monoclinic cobalt metavanadate [C2/m], neutral cobalt-on-vanadium antisite, calculated in a cell of 27 atoms
functional: LDA+U
cell spin magnetic moment: 13 Bohr magnetons
largest local spin magnetic moment μ_spin: 2.812 Bohr magnetons

cubic rhenium trioxide, neutral carbon interstitial, calculated in a cell of 32 atoms
functional: DFT (r2SCAN)
remark: doubtful
density of states within about 0.4 eV of the Fermi energy: 0.265 states/eV per atom